amorphous InGaZnO4, Zn atom (bonded to 4 O; 2.36 Å from the defect) at interstitial H (charge -1; as a hydroxyl; nearest metals Zn at 2.4 Å, Ga at 2.4 Å, Zn at 2.7 Å, In at 3.1 Å and In at 3.3 Å) / DFT-r2SCAN (remark: such values missed their lab check; a learned potential made the glass; metals trap two of the electrons, and in HSE06 such forms are almost never as stable as charge +1; includes a lasting rearrangement of the glass; the sign means little, as η is near 1) / ⁶⁷Zn quadrupolar coupling constant C_Q: -22.0 MHz / quadrupolar asymmetry parameter η_Q: 0.93